DFT results

formula; symmetry; theory; result
Sc2Ni2Si3; Cmcm; r²SCAN; "mean Bader charge (Sc) 1.54 e; mean Bader charge (Ni) -0.57 e; mean Bader charge (Si) -0.65 e"
MgNi4Zn5; P4/mmm; r²SCAN; "nearest neighbours (Ni–Zn) 2.47 Å; nearest neighbours (Mg–Zn) 2.82 Å"
Cs2NiAs2; Cmcm; r2SCAN+rVV10; "quadrupole coupling size (As) 138 MHz; highest NQR line (As) 68.9 MHz"
Tl3MnV2F9; P-3m1; r2SCAN+U; "electron mass (in the ab plane) 0.47 m_e; electron mass (along c) 0.46 m_e"